Simulation summary

Task: estimate the ωB97M-V//ωB97X-D3(BJ) result for electron-attachment-induced dissociation of gaseous WBr into Br⁻ and a neutral tungsten atom (remark: not checked against measurements; a ground state's spin is unsure).
Answer: minimum energy thermochemically required for the reaction at 0 K 0.35 eV

Task: estimate the ωB97M-V//ωB97X-D3(BJ) result for the gas-phase dissociative ionization e⁻ + MoCl4(OtBu) → MoCl4⁺ + OtBu + 2 e⁻ (remark: not checked against measurements).
Answer: minimum energy thermochemically required for the reaction at 0 K 11.39 eV

Task: estimate the CCSD(T)//ωB97X-D3(BJ) result for the gas-phase dissociative electron attachment e⁻ + B(SiMe3)Cl2 → BCl2⁻ + SiMe3 (remark: not checked against measurements).
Answer: minimum energy thermochemically required for the reaction at 0 K 2.43 eV

Task: estimate the PBE0-D3(BJ)//ωB97X-D3(BJ) result for the gas-phase dissociative electron attachment e⁻ + AlCl2(Me-amd) → AlCl2⁻ + Me-amd (Me-amd: N,N'-dimethylacetamidinato) (remark: not checked against measurements).
Answer: minimum energy thermochemically required for the reaction at 0 K 2.92 eV